{"formula": "amorphous Hf93Ba7 oxide", "xc": "r2SCAN with HSE06's shift", "remark": "a learned potential made the glass", "theoretical E_Tauc [eV]": 5.48, "refractive index (633 nm)": 2.064}
{"formula": "glassy hafnium silicon zirconium magnesium oxide (Si/(Hf+Si+Zr+Mg) = 0.31, Zr/(Hf+Si+Zr+Mg) = 0.13, Mg/(Hf+Si+Zr+Mg) = 0.09)", "xc": "r2SCAN meta-GGA", "remark": "a learned potential made the glass", "static relative permittivity εr": 14.3}
{"formula": "melt-quenched amorphous Co-B-W (13 at.% B and 5 at.% W, balance Co)", "xc": "r2SCAN meta-GGA", "remark": "a learned potential made the glass", "mass density ρm [g/cc]": 9.382, "average coordination number": 12.3, "average bond distance [angstrom]": 2.451, "energy of formation [eV per atom]": 0.0987}
{"formula": "amorphous In52Si30Zn18 oxide", "xc": "r2SCAN+rVV10", "remark": "a learned potential made the glass", "mass density ρm [g/cc]": 5.237, "E-modulus [GPa]": 90.9, "average cation CN": 4.85, "average bond distance [angstrom]": 1.995, "energy of formation [eV per atom]": -2.15}